Simulation summary

Compound, Symmetry, Case, Method, Remark, Result
bismuth thiophosphate, #73, -, r2SCAN+rVV10, -, computed electronic band gap 1.78 eV
BaSc4Nb2Te4, P4/mmm, -, r2SCAN+rVV10, -, max. atomic moment 0.96 Bohr magnetons; saturation magnetic polarisation Js 0.00 T; spin polarization ratio at the Fermi energy (absolute value) 0.00 %; energy gain of the FM state over the most stable alternative spin configuration -63 meV per magnetic atom
ordered Mg₀.₂₅Zn₀.₇₅Te, #215, interstitial hydrogen (Hᵢ), "r2SCAN, against HSE06's band edges", -, EC − ED 1.17 eV; defect acceptor level above the valence band edge 1.14 eV; depth ΔE of the deepest defect level from the closer of Ec and Ev 1.14 eV; H⁺ interstitial formation energy at the valence band edge 0.98 eV
Co₃PtN, #194, -, DFT (r2SCAN), -, crystal density 11.64 g cm⁻³; E_compound − E_competing phases 162 meV/atom; atomisation energy per atom 4.86 eV per atom; density of states at the Fermi level 0.72 per eV per atom
Bi₂GeO₅, #36, "(310) face, slab: large", the study of adsorption in HSE06 (starting from r2SCAN's structures), -, E_ads(H) from HSE06 -0.46 eV
CaTi₂O₄, #63, -, DFT (r2SCAN), -, crystal density 4.43 g cm⁻³; E_compound − E_competing phases 30 meV/atom; atomisation energy per atom 6.48 eV per atom; density of states at the Fermi level 0.25 per eV per atom
Zn₂Ta₂NF₁₁, #67, -, hybrid DFT (HSE06), -, atomic volume 15.7 Å³ per atom
SrCa₁₂Bi₄Se₂Br₁₀, #139, -, DFT (r2SCAN), -, atomic volume 32.6 Å³ per atom
BaThP₂, #194, -, DFT (r2SCAN), -, net magnetization 0.00 μB per atom
Ca5Pb6Bi4Te18, C2/m, -, r2SCAN+rVV10, -, net magnetization 0.00 μB per atom
ErNiAl, P-62m, "(10-10) surface, no spin", DFT (r2SCAN), -, surface energy 1.62 J/m^2
marcasite-type ruthenium dinitride, -, -, DFT (r2SCAN), -, heat of formation 0.26 eV per atom
Mg₉S₈Cl₁₄, #2, -, DFT (r2SCAN), -, G-modulus 10 GPa; elastic modulus 26 GPa
Ti₁₃Se₁₂S₁₄, #164, (0001) face, r2SCAN+rVV10, -, WF 6.23 eV
BaMg₃Ga₂Ge₂O₁₀Cl₂, #2, -, DFT (r2SCAN), -, r2SCAN electronic dielectric constant 3.10
LiTaSiO5, Pnma, -, hybrid DFT (HSE06), -, computed electronic band gap 5.82 eV
LiAl5Sb4Te2, C2, (111) surface, r2SCAN+rVV10, may be polar, surface energy 0.65 J/m^2
CaNi8Zn4, I4/mmm, "(210) surface, no spin", DFT (r2SCAN), -, surface energy 1.72 J/m^2
Zn₇CrTa₁₆O₄₈, #65, (110) face, DFT (r2SCAN), -, surface energy 1.12 J/m^2
GaAlTe₃, #8, -, a search for surface states (r2SCAN), may differ on a face or cut of like energy, computed portion of the bandgap spanned by surface states 0.00 eV; computed band gap narrowing due to occupied surface states 0.00 eV; computed extent of unoccupied surface states into the band gap 0.00 eV
LiBa₂BiSe, #194, neutral vacant selenium site (Va_{Se}), r2SCAN+rVV10, -, net magnetic moment of the vacancy supercell relative to the pristine supercell 0.00 Bohr magnetons
Th₅Bi₃, #193, (213̄0) face, r2SCAN+rVV10, -, WF 3.51 eV
SrPbIn2Ge8N14, P-4, (100) surface, DFT (r2SCAN), -, surface energy 1.26 J/m^2
Ti₂Mo₂N₅, #12, no spin, DFT (r2SCAN), -, crystal density 6.44 g cm⁻³; atomisation energy per atom 6.07 eV per atom; density of states at the Fermi level 0.25 per eV per atom
Pt₃Ag₂Au₄, #8, (312̄) face, r2SCAN+rVV10, -, surface energy 1.56 J/m^2
YGa2, P6/mmm, dilute Pb solute, DFT (r2SCAN), -, enthalpy of solution of Pb substituting for Y 0.94 eV; enthalpy of solution of Pb substituting for Y at the solubility limit 0.94 eV; change in supercell volume on replacing one yttrium atom with lead 8.9 Å^3; binding energy between a vacancy and substitutional lead on the yttrium site 0.27 eV
CsK₂Nb₃O₉, #99, -, DFT (r2SCAN), -, heat of formation -2.72 eV per atom
Ca₁₆Si₃BiSbTe₇, #1, -, DFT (r2SCAN), -, net magnetization 0.00 μB per atom
CaMg₂B₁₄C₆N₈, #147, -, DFT (r2SCAN), -, net magnetization 0.00 μB per atom
Be₂SiC₂, #115, -, DFT (r2SCAN), -, compression modulus 218 GPa
Pt₆CuPb, #225, (331) face, r2SCAN+rVV10, -, surface energy 1.75 J/m^2
Fe₂NiPt₂Cu, #43, -, DFT (r2SCAN), -, G-modulus 68 GPa; elastic modulus 183 GPa